DFT results

rock-salt NaCl (Fm-3m)
functional: HSE06@PBE
calculated band-gap energy: 6.47 eV
experimental value: band gap = 8.5 eV (NaCl structure, approximate value)

GeSi13 (R3m), biaxially strained by +2% in the (0001) plane
functional: PET-OMAD-S (machine-learned potential)
average volume per atom: 20.8 Å³ per atom

NbW2 (I4/mmm), (001) biaxial strain, ε∥ = +1.6%, ε⊥ = 0
functional: r²SCAN
calculated band-gap energy: 0.00 eV

HfMo2 (Fd-3m), +1% uniaxial strain along [110]
functional: PBEsol
near-Fermi-level density of states (DOS, window half-width ≈ 0.2 eV): 0.520 states/eV per atom
strain energy Es: 1.064 meV atom⁻¹
uniaxial normal stress (compression negative): 2.000 GPa

skutterudite LaRu4Sb12
functional: PBE
remark: doubtful
near-Fermi-level density of states (DOS, window half-width ≈ 0.4 eV): 0.309 states/eV per atom

Al2CuNiRu (I4mm)
functional: PBE
calculated band-gap energy: 0.00 eV

AgAuPd2 (C2/m), at 10 GPa
functional: PBE
first-shell Pd bond distance (max.): 2.807 angstrom
relative volume variation: -5.835 %

Sr3ZrTi2O9 (P-3m1)
functional: B3LYP
calculated minimum direct band gap: 4.280 eV

NiO2, sheet, -1.5% biaxial strain in its plane
functional: PET-MAD-S 1.6 (machine-learned potential)
lowest zone-centre optic mode frequency (negative when imaginary): 533.1 cm^-1

fluorite-type LaH2 (Fm-3m)
functional: PBEsol
mass per unit volume: 5.354 g/cm3
mean nearest-neighbour distance: 2.421 angstrom
unit cell dimension a: 5.592 angstrom
average distance from the La site to its 8 nearest neighbors: 2.421 angstrom
experimental value: density = 5120 kg/m³, a = 5.667 Å (fluorite, X-ray diffraction)

wurtzite MgSe (P63mc)
functional: PBE
formation energy per atom: -1.29 eV per atom
experimental value: MgSe (phase not stated): formation enthalpy = -65.2 kcal/mol (298 K)

BrHg2P (R3m)
functional: SevenNet-l3i5 (machine-learned potential)
remark: without LO-TO splitting
highest-frequency Γ mode without LO–TO splitting: 278 cm^-1

GeO8Ti3 (P312), uniaxial [0001] strain of -1.5%
functional: LDA
average electron effective mass: 1.44 m_0

HfO6Pb2Ti (P4mm), biaxially strained by +1.5% in the (100) plane
functional: r²SCAN
average electron effective mass: 0.57 m_0

AlGaIn2O6 (P-6m2), uniaxial [0001] strain of +2.25%
functional: PBEsol
average volume per atom: 11.4 Å³ per atom

VNb3P4 (Pmm2)
functional: PBEsol
remark: doubtful: it includes the strain energy of another functional's geometry
formation energy per atom: -1.02 eV per atom

Hf2Na2O5 (P4/mmm)
functional: SevenNet-l3i5 (machine-learned potential)
average volume per atom: 14.3 Å³ per atom

CNRuW (P63mc)
functional: MACE-MPA-0 (machine-learned potential)
formation energy per atom: 0.11 eV per atom

Li7AgO4 (P-43m)
functional: GW (G0W0 from PBEsol)
calculated minimum direct band gap: 4.207 eV

AlIn3Sb6Tl2 (C222)
functional: SevenNet-0 (machine-learned potential)
arithmetic mean of the Voigt and Reuss shear moduli: 10.48 GPa
isotropic Young's modulus in the Voigt–Reuss–Hill (VRH) scheme: 28.75 GPa
Poisson's ratio (Hill): 0.371
vL (polycrystal): 2.988 km/s
polycrystalline transverse sound velocity: 1.351 km/s
elastic Debye temperature θD: 136.9 K

Si-I
functional: GW (G0W0 from PBE)
calculated minimum direct band gap: 3.179 eV
experimental value: smallest direct gap = 3.4 eV (diamond, approximate)

BInNSb (P3m1), biaxially strained by +1.2% in the (0001) plane
functional: PBEsol
lowest zone-centre optic mode frequency (negative when imaginary): 61.23 cm^-1

MoSSe (P-6m2), biaxially strained by +1% in the (0001) plane
functional: HSE06@PBE
calculated minimum direct band gap: 1.346 eV

skutterudite BaFe4Sb12
functional: PBE
formation energy per atom: -0.19 eV per atom